Simulation summary

| formula | space group | system | method | remark | result |
|---|---|---|---|---|---|
| orthorhombic Pb₃Ge₂Sn | Imm2 | - | HISS | - | computed band gap 0.00 eV |
| CsCdBi | P4/nmm | - | PBEsol | without LO-TO splitting | highest zone-center phonon 121 cm-1 |
| orthorhombic Cu₂SiS₂Te | Imm2 | under 4 GPa | r²SCAN | - | longest distance from S to its first shell of neighbours 2.266 Å; change in volume -4.632 % |
| CrCu5 | P4/mmm | - | MACE-MPA-0 (machine-learned potential) | not the ground state | elastic constant C44 76.98 GPa; Poisson's ratio (Hill average) 0.367; longitudinal speed of sound in a polycrystal 4.536 km/s; transverse speed of sound in a polycrystal 2.077 km/s; elastic Debye temperature 304.1 K |
| trigonal Ag₂Cu₂Co | P3m1 | under 16 GPa | HISS | - | computed band gap 0.00 eV |
| chalcopyrite-type CuPN₂ | - | - | GW (G0W0 from HSE06) | - | computed smallest direct gap 3.611 eV |
| hexagonal YCaB₄ | P6/mmm | in the unit cell of CaScB₄ | HSEsol+SOC | - | computed band gap 0.00 eV |
| K2SnH6 | Fm-3m | - | HSE06 | - | lowest optical phonon at the zone centre (negative if imaginary) 99.21 cm⁻¹ |
| monoclinic ordered Mo₀.₅W₀.₅Se₁.₇₅S₀.₂₅ | Cm | under uniaxial strain of -0.5% in the [001] direction | rVV10 | - | energy relative to the unstrained cell 0.268 meV/atom; uniaxial stress, positive in tension -0.817 GPa |
| YNi2Ga4 | I4/mmm | - | HSE06 | - | volume 15.3 Å³/atom |
| tetragonal Hf₃Si₂ | P4/mbm | under biaxial strain of -2% in the (110) plane | r²SCAN | without LO-TO splitting | highest zone-center phonon 445 cm-1 |
| tetragonal Ga₃PdBa | I4mm | - | LAK | - | density of states within about 0.2 eV of the Fermi level 0.437 states/eV per atom |
| monoclinic Mo₅Sc | C2/m | under 6 GPa | PBEsol | - | lowest optical phonon at the zone centre (negative if imaginary) 155.1 cm⁻¹ |
| trigonal PtCsRbF₆ | P312 | - | SevenNet-0 (machine-learned potential) | without LO-TO splitting | highest zone-center phonon 551 cm-1 |
| orthorhombic Zn₂CuGe | Pmm2 | - | PBEsol | without LO-TO splitting | highest zone-center phonon 214 cm-1 |
| tetragonal ordered Mg₀.₅Hg₀.₅Te | P4̄m2 | under biaxial strain of -0.5% in the (001) plane | HSE06 | - | computed smallest direct gap 1.369 eV; energy relative to the unstrained cell 0.224 meV/atom; mean in-plane stress, positive in tension -0.209 GPa |
| tetragonal Ir₇Ag | P4/mmm | - | GFN1-xTB (tight binding) | without LO-TO splitting | highest zone-center phonon 162 cm-1 |
| tetragonal CaSr₂SbBr₃ | P4/mmm | - | r²SCAN | - | mean electronic relative permittivity 4.335; long-wavelength refractive index (mean over directions) 2.082 |
| orthorhombic Sc₂SSe₂ | Immm | - | mTASK | - | hole mass (harmonic mean over directions) 0.386 m_e |
| HgTl2Cl2 | I4/mmm | - | PET-MAD-S 1.6 (machine-learned potential) | - | formation energy -0.85 eV/atom |
| monoclinic ordered Cd₀.₂Zn₀.₈Se₀.₈Te₀.₂ | Cm | - | PBEsol | - | volume 24.5 Å³/atom |
| tetragonal InK₄Br₅ | I4/m | - | GAM | - | electron effective mass 0.54 m_e |
| cubic HgBe₃Te₄ | P4̄3m | under biaxial strain of +3% in the (110) plane, other dimensions fixed | PBEsol | - | energy relative to the unstrained cell 17.27 meV/atom; mean in-plane stress, positive in tension 3.481 GPa |
| tetragonal AuRb₂H₅ | I4mm | under biaxial strain of +1.2% in the (001) plane | PBEsol | - | volume 19.5 Å³/atom |